According to hybrid DFT (HSE06), Ga2GeS [I-42d, no. 122] has a calculated energy gap of 1.64 eV.
According to hybrid DFT (HSE06), Ca3In2Ge3O12 [Ia-3d] has a calculated energy gap of 4.60 eV.
According to hybrid DFT (HSE06), La2NbO8Ta [I-4m2, no. 119] (no spin) has a calculated energy gap of 6.00 eV.
According to hybrid DFT (HSE06), Cs2BeF4 [Pnma] has a calculated energy gap of 9.25 eV.